{"compound": "cubic manganese iridium germanide Mn₄Ir₇Ge₆", "space_group": "Im-3m, #229", "method": "r²SCAN", "theoretical bandgap [eV]": 0.00}
{"compound": "tetragonal intermetallic MnCo₃Al₄", "space_group": "I4/mmm, #139", "method": "r²SCAN", "D_calc [g/cm3]": 5.92, "energy relative to competing phases [meV/atom]": 71, "E_coh [eV atom⁻¹]": 4.38, "density of states at the Fermi level [per eV per atom]": 0.33}
{"compound": "tetragonal cadmium indium selenide", "space_group": "I-42m, #121", "method": "r2SCAN+rVV10", "ΔHf [eV atom⁻¹]": -0.71}
{"compound": "triclinic barium bismuth iridium oxide Ba₅BiIr₄O₁₈", "space_group": "P1, #1", "method": "GGA-PBEsol", "modulus of rigidity [GPa]": 24, "Young's modulus of elasticity [GPa]": 64}
{"compound": "orthorhombic ordered InAs₀.₂₅P₀.₇₅", "space_group": "Amm2, #38", "method": "HSE", "theoretical bandgap [eV]": 1.11}
{"compound": "triclinic intermetallic Ag₄Zn₃Al₂ (010)", "space_group": "P-1, #2", "method": "r2SCAN+rVV10", "surface energy per unit area [J/m2]": 1.25}
{"compound": "orthorhombic terbium gallium selenide Tb₂GaSe", "space_group": "Cmcm, #63", "method": "r²SCAN", "ΔHf [eV atom⁻¹]": -1.45}
{"compound": "TaPt6Al", "space_group": "P4/mmm", "method": "r²SCAN", "D_calc [g/cm3]": 18.80, "energy relative to competing phases [meV/atom]": 1, "E_coh [eV atom⁻¹]": 6.47, "density of states at the Fermi level [per eV per atom]": 0.16}
{"compound": "Sm3Rh2Ge3", "space_group": "Cmcm", "system": "(041) surface", "method": "r²SCAN", "workfunction [eV]": 3.04}
{"compound": "Bi4CdSe7", "space_group": "P-3m1", "method": "r2SCAN+rVV10", "ΔHf [eV atom⁻¹]": -0.48}
{"compound": "orthorhombic strontium gallate", "space_group": "Pnma, #62", "method": "HSE", "theoretical min. direct gap [eV]": 4.68}
{"compound": "trigonal intermetallic Zr₁₀Sn₇", "space_group": "P-31m, #162", "method": "r²SCAN", "incompressibility [GPa]": 111}
{"compound": "CaRhO3", "space_group": "Cmcm", "method": "r²SCAN", "ΔHf [eV atom⁻¹]": -1.92}
{"compound": "tetragonal holmium silver telluride HoAgTe₂", "space_group": "P-42₁m, #113", "method": "r2SCAN+rVV10", "ΔHf [eV atom⁻¹]": -1.06}
{"compound": "orthorhombic intermetallic Ca₃CuAg", "space_group": "Pmc2₁, #26", "method": "r2SCAN+rVV10", "V/N [Å³ per atom]": 27.1}
{"compound": "orthorhombic yttrium rhodium telluride Y₅Rh₂Te₂", "space_group": "Cmce, #64", "method": "r²SCAN", "ΔHf [eV atom⁻¹]": -1.12}
{"compound": "rhombohedral dysprosium selenide Dy₄Se₃ (01-18)", "space_group": "R-3m, #166", "method": "RPBE", "RPBE adsorption energy of H [eV]": -0.70}
{"compound": "rhombohedral hafnium aluminum carbide HfAl₈C₇ (10-14)", "space_group": "R-3m, #166", "method": "r²SCAN", "H₂ adsorption energy ΔE_ads in the molecular state from r2SCAN [eV]": -0.10}
{"compound": "rhombohedral intermetallic Cs₃Hg₆Bi", "space_group": "R3m, #160", "method": "r2SCAN+rVV10", "D_calc [g/cm3]": 8.09, "energy relative to competing phases [meV/atom]": 25, "E_coh [eV atom⁻¹]": 1.23}
{"compound": "monoclinic intermetallic Sm₃Mg₇Ga₄", "space_group": "C2/m, #12", "method": "r²SCAN", "modulus of rigidity [GPa]": 39, "Young's modulus of elasticity [GPa]": 96}
{"compound": "defect chalcopyrite ZnGa2S4", "space_group": "I-4", "method": "r2SCAN+rVV10", "modulus of rigidity [GPa]": 33, "Young's modulus of elasticity [GPa]": 82}
{"compound": "monoclinic SnCdCu₂Se₂S₂", "space_group": "C2, #5", "system": "H in an interstitial position (Hᵢ)", "method": "the study of a defect (r2SCAN, against HSE06's band edges)", "ΔHf of the defect at EF = E_VBM + Eg/2 in its most favorable growth limit [eV]": 1.32}
{"compound": "yellow-phase cesium tin iodide (015)", "method": "r2SCAN+rVV10", "surface energy per unit area [J/m2]": 0.25}
{"compound": "monoclinic magnesium aluminum nitride Mg₃Al₂N₄", "space_group": "C2/c, #15", "method": "HSE", "electron Fermi-surface complexity factor calculated with the HSE06 hybrid functional": 1, "me* (HSE06, lightest direction) [m0]": 0.29, "largest principal electron effective mass (HSE06) [m0]": 0.31, "min[E_CB2(k) − E_CB1(k)] for k near the CBM (HSE06) [eV]": 1.48, "assured Fermi surface complexity factor for electrons from HSE06": 1, "assured HSE06 electron DOS effective mass [m0]": 0.29}